Cd2SPo [I-42d], (110) surface, 8.9 Å film by optB88-vdW (remark: doubtful: it includes the strain energy of another functional's geometry) => surface energy 0.4 J/m²
rhombohedral ordered InP0.25Sb0.75 [R3m, no. 160], (11-20) facet, 9.0-Å-thick slab by DFT-PBEsol => surface energy 0.4 J/m²
La3Pt2Ge4 [C2/m], (010) surface, 6.5 Å film by DFT-r2SCAN => surface energy 1.2 J/m²
hexagonal ZrNiGa [P-62m, no. 189], (10-10) facet, 17.7-Å-thick slab by DFT-PBEsol => surface energy 2.3 J/m²
FePtCu2 [P4mm], (110) surface, 5.7 Å film by DFT-PBEsol => surface energy 2.1 J/m²
monoclinic ordered LiBr0.5I0.5 [Cm, no. 8], (010) facet, 8.6-Å-thick slab by DFT-r2SCAN => surface energy 0.2 J/m²
orthorhombic ordered PbS0.2Se0.4Te0.4 [Immm, no. 71], (001) facet, 11.0-Å-thick slab by DFT-PBEsol => surface energy 0.5 J/m²
CsNaMgO2 [C2/c], (110) surface, 10.0 Å film by DFT-r2SCAN => surface energy 0.5 J/m²
hexagonal RhSn [P63/mmc, no. 194], (11-20) facet, 7.8-Å-thick slab by DFT-PBEsol => surface energy 1.5 J/m²
monoclinic La2CuSi2 [C2/m, no. 12], (010) facet, 8.4-Å-thick slab by DFT-r2SCAN => surface energy 1.3 J/m²
HfGa2-type TiAl2, (001) facet, 18.1-Å-thick slab by DFT (LDA) (remark: doubtful: it includes the strain energy of another functional's geometry) => surface energy 1.9 J/m²
rhombohedral Au3Sb2 [R-3m, no. 166], (11-20) facet, 5.9-Å-thick slab by rev-vdW-DF2 (remark: doubtful: it includes the strain energy of another functional's geometry) => surface energy 0.8 J/m²